SevenNet-l3i5 (machine-learned potential) predicts that NiZnSn2 (P-3m1) (-3% biaxial strain in the (0001) plane, other dimensions held) has an energy relative to the unstrained cell of 16.77 meV/atom and a mean in-plane stress, positive in tension of -4.823 GPa.